DFT results

compound & symmetry & theory & E$_f$ [eV/atom] \\
\hline
HfZrCN & P4/mmm, #123 & DFT (PBE) & -1.41 \\